Calculated properties

BeHgS2 [#160], uniaxially strained by +3.6% along [0001] / GW (G0W0 from PBE) / calculated direct gap Eg,dir 1.225 eV
LiPN2 [I-42d] / AM05 / calculated direct gap Eg,dir 4.584 eV